Crystal & System & Theory & Remark & ΔE_ads before reaction (negative if bound) [eV] & E_rxn, isolated reactants to isolated products [eV] \\
\hline
(2×1)-reconstructed Si(100) carrying one F on every dimer atom & etch step (*Si)GeF3 + F2(g) → *SiF + GeF4(g) (F2 breaking the last Ge-Si back bond; once the site has reacted with 2 F2; Ge in place of the reacting Si atom), 1.18 nm² surface cell & RPBE//r2SCAN+rVV10 & not checked against measurements & 0.13 & -6.51 \\